Simulation summary

## rutile SnO2 (P42/mnm), Nb on Sn's site next to Zn on Sn's site, charge +1, spin 1, about C1 symmetry, nucleus: Sn with 6 O at 2.02 to 2.20 Å, 4.93 Å from the atom with the most spin
hybrid DFT (HSE06) results
remark: the isotropic part lacks core polarization
smallest-magnitude ¹¹⁹Sn A-tensor principal component: 63.5 MHz
intermediate-magnitude principal value of the ¹¹⁹Sn hyperfine tensor: 66.3 MHz
A(¹¹⁹Sn) principal value (largest in magnitude): 74.0 MHz